Computed values

Calculations on the (110) orthorhombic Nb-Sn compound Nb2Sn3 surface (Cmce, No. 64) (thickness t = 11.2 Å) with PBEsol yield a calculated band gap of 0.00 eV. Calculations on rhombohedral AsP3 (R3, No. 146) with HSE06 yield a lattice constant a of 7.866 Å, a lattice constant c of 4.525 Å, a density of 3.449 g/cm³, a mean distance to the nearest neighbour of 2.253 Å and a mean distance from As to its 3 nearest neighbours of 2.363 Å. With r²SCAN, we obtain for a substitutional phosphorus impurity at the carbon site (site 2 of 2) in hexagonal tantalum aluminum carbide Ta4AlC3 (P63/mmc, No. 194) (with 16.7% phosphorus) a lattice constant a of 3.131 Å, a lattice constant c of 25.12 Å, a mean distance from the doped site to its 6 nearest neighbours of 2.562 Å and a change in volume per atom of 4.335 %. With r²SCAN, we obtain for Pb substituting for Sn in Y10In3Sn3 (P-62m) (1 in 6) a density of states within about 0.4 eV of the Fermi level of 0.714 states/eV per atom. With HSE06+D3(BJ), we obtain for a neutral Ca vacancy in Ca2CdI6 (C2/m) (27-atom cell) a calculated widest gap near the Fermi level of 2.092 eV, a calculated gap between filled and empty levels of 1.118 eV, a net spin moment of the cell of 2 μB and a largest spin moment on one atom of 0.335 μB. With HSE06, we obtain for a neutral gallium-on-aluminum antisite (next to 4 As) in monoclinic Ga5Al2As6Sb (Cm, No. 8) (42-atom supercell) a mean outward shift of the defect site's first shell of neighbours of 0.004 Å and a largest shift of a host atom of 0.005 Å. Calculations on tetragonal Ca-Pt-Zn-Ga compound Ca2PtZn3Ga4 (P-4m2, No. 115) with N12 (remark: doubtful) yield a density of states within about 0.4 eV of the Fermi level of 0.396 states/eV per atom. Calculations on the (100) tetragonal Ti-Fe compound Ti4Fe surface (I4/m, No. 87) (thickness t = 3.5 Å) with r2SCAN+rVV10 yield a calculated band gap of 0.00 eV. Calculations on a substitutional iridium impurity at the cobalt site in tetragonal cobalt zirconium silicide Co2ZrSi2 (I4/mmm, No. 139) (with 25% iridium) with optB88-vdW yield a density of states within about 0.4 eV of the Fermi level of 0.535 states/eV per atom. Calculations on rhombohedral RbAlSbH (R3m, No. 160) with PBEsol yield an elastic constant C33 of 42.16 GPa, an elastic constant C44 of 13.65 GPa, a Poisson's ratio (Hill average) of 0.243, a longitudinal speed of sound in a polycrystal of 3.712 km/s, a transverse speed of sound in a polycrystal of 2.162 km/s and an elastic Debye temperature of 238.5 K. With r²SCAN, we obtain for a (010)-oriented surface of monoclinic LiP (lithium monophosphide) (P21/c, No. 14) (thickness t = 12.3 Å) a mean distance to the nearest neighbour of 2.365 Å, a distance between the film's outermost nuclei of 11.22 Å and a shortest distance between two atoms of 2.103 Å. Calculations on the (001) cubic sodium molybdenum fluoride NaMoF6 surface (Fm-3m, No. 225) (thickness t = 8.4 Å) with SOGGA yield a magnetic moment of 0.12 μB/atom. With r²SCAN, we obtain for a neutral Si vacancy in Ge3Si2C (I-4m2) (54-atom cell, from the pure elements) a formation energy of 1.36 eV. Calculations on the (001) tetragonal Ca-Ru-Sn compound CaRu4Sn6 surface (I-42m, No. 121) (thickness t = 9.8 Å) with HSE06 yield a calculated band gap of 0.00 eV. Calculations on a substitutional iridium impurity at the cobalt site in cubic Nb-Co-Cu compound NbCo4Cu (F-43m, No. 216) (1 in every 16 substituted) with PBEsol yield a substitution energy of 0.00 eV. With HSE06, we obtain for tetragonal zinc indium tin antimonide ZnIn2SnSb4 (I-42m, No. 121) a calculated smallest direct gap of 0.313 eV. Calculations on a neutral chlorine self-interstitial in trigonal rubidium calcium vanadium chloride RbCaVCl6 (P312, No. 149) (27-atom supercell) with AM05 yield a net spin moment of the cell of 5 μB and a largest spin moment on one atom of 1.620 μB. With HSE06, we obtain for the (10-10) surface of YAgAl (P-62m) (18.6 Å film) a work function of 3.18 eV. With r²SCAN, we obtain for Rh3Al (I4/mmm) a calculated band gap of 0.00 eV. With optB88-vdW, we obtain for a substitutional zinc impurity at the silicon site in hexagonal yttrium platinum silicide Y2PtSi3 (P6/mmm, No. 191) (1 in every 12 substituted) (remark: doubtful: it includes the strain energy of another functional's geometry) a substitution energy of 0.61 eV. Calculations on Cd3Zn3S2Se4 (Pm) with PBEsol yield a hole mass (harmonic mean over directions) of 0.254 m_e. Calculations on a neutral cobalt self-interstitial in trigonal zirconium cobalt arsenide Zr6CoAs2 (P31m, No. 157) (27-atom host supercell, chemical potentials taken from the elemental phases) with SevenNet-l3i5 (machine-learned potential) (remark: doubtful) yield a formation energy of 1.05 eV. With MACE-MPA-0 (machine-learned potential), we obtain for FeNi5Pt8In2 (Fmmm) a bulk modulus of 189 GPa. With HISS, we obtain for monoclinic cadmium mercury telluride Cd4Hg3Te7 (Cm, No. 8) a calculated widest gap near the Fermi level of 0.947 eV and a calculated gap between filled and empty levels of 0.947 eV. Calculations on a substitutional cadmium impurity at the gallium site in hexagonal BaGaBO3F2 (P63/m, No. 176) (1 in every 6 substituted) with PBEsol yield a substitution energy of 4.56 eV. With optPBE-vdW, we obtain for tetragonal barium iridium zinc nitride Ba2IrZnN (P4/mmm, No. 123) a density of states within about 0.4 eV of the Fermi level of 0.547 states/eV per atom. With r²SCAN, we obtain for the (100) tetragonal hafnium niobium silicide HfNb2Si2 surface (P4/mbm, No. 127) (thickness t = 10.2 Å) a work function of 4.11 eV. With HSE12s, we obtain for TlMnCl3 (Pnma) a calculated band gap of 3.73 eV. With N12, we obtain for Zr3Co8In (P3m1) a density of states within about 0.4 eV of the Fermi level of 1.354 states/eV per atom, a spin polarisation near the Fermi level of -29.72 % and a largest spin moment on one atom of 0.820 μB. Calculations on monoclinic AgAuP2O4 (Pm, No. 6) with rev-vdW-DF2 yield a volume of 15.3 Å³/atom. With HSE06, we obtain for tetragonal niobium boride Nb3B2 (P4/mbm, No. 127) a volume of 12.5 Å³/atom. Calculations on the (100) monoclinic Nb-Au compound Nb4Au surface (C2/m, No. 12) (thickness t = 6.7 Å) with HSEsol yield a calculated band gap of 0.00 eV.